| crystal | symmetry | system | theory | remark | result |
|---|---|---|---|---|---|
| HfSnO$_{4}$ | #65 | neutral native O interstitial, supercell size: 48 atoms, reference: pure elements | DFT-r2SCAN | - | formation energy E$_{f}$ 1.9 eV |
| HgAlSCl | #156 | (11-20) facet, slab thickness = 3.6 Å | DFT-r2SCAN | - | CBM depth below vacuum 2.7 eV |
| Ti$_{2}$NiP | #11 | - | DFT-r2SCAN | - | lattice parameter a 4.893 Å; b-axis length 3.462 Å; lattice parameter c 6.972 Å; calculated density 5.541 g/cm^3; avg. NN distance r$_{NN}$ 2.378 Å; conventional-cell β 109.8 ° |
| YScInAl | #99 | neutral Y-on-In antisite, calculated in a cell of 32 atoms | DFT-r2SCAN | - | average outward movement of the atoms coordinating the defect site -0.024 Å; displacement d$_{max}$ of the most displaced host atom 0.214 Å |
| K2YSbTe4 | P2/m | neutral Sb-on-Y antisite, 32-atom cell | DFT-r2SCAN | - | calculated maximum gap around the Fermi energy 1.464 eV; calculated HOMO-LUMO energy gap ΔE$_{HL}$ 1.464 eV |
| Li$_{2}$TeI$_{6}$ | - | Se at the Te position in a sheet, 1/7 substitution | HISS | - | calculated maximum gap around the Fermi energy 2.739 eV; calculated HOMO-LUMO energy gap ΔE$_{HL}$ 2.739 eV |
| Mg$_{2}$CdZnTe$_{4}$ | #160 | (11-20) facet, slab thickness = 11.2 Å | r²SCAN+SOC | doubtful: it includes the strain energy of another functional's geometry | specific surface energy 0.3 J m⁻² |
| Hf3TiAs4 | P3m1 | (11-20) surface, 5.6 Å film | DFT-PBEsol | - | work function φ 4.2 eV |